{"compound": "RbSrRu2O8", "space_group": "C2/m", "method": "r2SCAN meta-GGA", "absolute value of eQV_zz/h at the strontium nucleus [MHz]": 59.0, "highest nuclear quadrupole resonance frequency of strontium [MHz]": 9.83, "main component V_zz of the EFG tensor at Ru [×10²¹ V/m²]": -2.90, "EFG asymmetry parameter η at the Ru site": 0.01, "absolute value of eQV_zz/h at the ruthenium nucleus [MHz]": 32.2, "highest nuclear quadrupole resonance frequency of ruthenium [MHz]": 9.66}
{"compound": "Cu2OF2", "space_group": "Fddd", "method": "r2SCAN+U", "calculated bandgap energy [eV]": 2.38}
{"compound": "C9H11BO4", "space_group": "P-1", "method": "r2SCAN+rVV10", "elastic constant C11 [GPa]": 19.1, "elastic constant C12 [GPa]": 13.6, "elastic constant C13 [GPa]": 9.7, "elastic constant C22 [GPa]": 34.0, "elastic constant C23 [GPa]": 15.9, "elastic constant C33 [GPa]": 23.6}
{"compound": "BaCu6Al12", "space_group": "R-3m", "method": "r2SCAN meta-GGA", "⟨q_Bader⟩(Ba) [e]": 1.33, "⟨q_Bader⟩(Cu) [e]": -2.75, "⟨q_Bader⟩(Al) [e]": 1.26}
{"compound": "K4Y3PaS8", "space_group": "R-3m", "method": "r2SCAN+rVV10", "formation enthalpy [eV/atom]": -2.07}
{"compound": "Ca3Ga2As4", "space_group": "C2/c", "method": "r2SCAN meta-GGA", "VB1–VB2 splitting [eV]": 0.49}
{"compound": "RhCuZn3", "space_group": "Cmcm", "method": "r2SCAN meta-GGA", "Rh 4d partial density of states at the Fermi level per eV per Rh atom": 0.38, "Cu 3d partial density of states at the Fermi level per eV per Cu atom": 0.066, "Zn 3d partial density of states at the Fermi level per eV per Zn atom": 0.008}
{"compound": "WNi4Pt", "space_group": "F-43m", "method": "r2SCAN meta-GGA", "formation enthalpy [eV/atom]": -0.11}